First-principles data

tetragonal PtS(110)/trigonal BaMg2Sb2(10-11) heterojunction / r2SCAN+rVV10 with HSE06 band edges / valence band lineup (PtS measured from BaMg2Sb2) -0.68 eV / conduction band lineup (PtS measured from BaMg2Sb2) -0.28 eV
cubic CdS(110) on cubic Ge(110), lattice match 3 / r2SCAN+rVV10 / W_sep 1.26 J/m2 / shortest interfacial contact distance 2.29 Å / interface dipole Δ -0.01 eV